crystal  symmetry  case  method  result
Y2AgSe  Cmcm  (110) surface, 7.8 Å film  PBEsol  density of states within about 0.2 eV of the Fermi level 0.937 states/eV per atom
rhombohedral Ta7Mo intermetallic  R-3m, rhombohedral  (11-20) facet, thickness t = 6.9 Å  PBEsol  density of states within about 0.2 eV of the Fermi level 1.198 states/eV per atom
tetragonal MgSc2Ir intermetallic  P4/mmm, tetragonal  (110) facet, thickness t = 4.4 Å  HSE03  density of states within about 0.2 eV of the Fermi level 0.850 states/eV per atom
Ba2AgO4  I4/mmm  (001) surface, 12.9 Å film  PBEsol  density of states within about 0.2 eV of the Fermi level 0.303 states/eV per atom
(010) C54 TiGe2 surface  -  thickness t = 10.7 Å  r²SCAN+rVV10  density of states within about 0.2 eV of the Fermi level 0.462 states/eV per atom
(11-20) rhombohedral titanium aluminum carbide Ti2AlC surface  R3m, rhombohedral  thickness t = 7.6 Å  r²SCAN+D3(BJ)-ATM  density of states within about 0.2 eV of the Fermi level 0.725 states/eV per atom
tetragonal Pt2Ni5 intermetallic  I4/mmm, tetragonal  (001) facet, thickness t = 12.0 Å  LDA  density of states within about 0.2 eV of the Fermi level 1.736 states/eV per atom; spin polarisation near the Fermi level -57.92 %; largest spin moment on one atom 0.668 μB
monoclinic TaSn2S4Se2  Cm, monoclinic  free-standing 2D crystal, 1L  r²SCAN+D3(BJ)  density of states within about 0.2 eV of the Fermi level 0.191 states/eV per atom
(100) orthorhombic ordered Ta0.5Nb0.5W3 surface  Imm2, orthorhombic  thickness t = 7.9 Å  HSE06  density of states within about 0.2 eV of the Fermi level 0.712 states/eV per atom
tetragonal BaZrIr intermetallic  P4/nmm, tetragonal  (100) facet, thickness t = 14.0 Å  optB88-vdW  density of states within about 0.2 eV of the Fermi level 1.073 states/eV per atom
(001) monoclinic yttrium hafnium nitride Y2Hf2N3 surface  C2/m, monoclinic  thickness t = 10.9 Å  r²SCAN+SOC  density of states within about 0.2 eV of the Fermi level 0.451 states/eV per atom
CaZnIn4 intermetallic  -  (110) thin film, thickness: approx. 13 Å, indexing: ordered cell  LDA  density of states within about 0.2 eV of the Fermi level 0.392 states/eV per atom